First-principles data

PBEsol predicts that BaEu3Zn2 (P4mm) (remark: without LO-TO splitting) has a top optical phonon of 125 cm⁻¹. MACE-MPA-0 (machine-learned potential) gives tetragonal Mg1 Sc2 Si2 (P4/mbm) (remark: without LO-TO splitting) a top optical phonon of 403 cm⁻¹.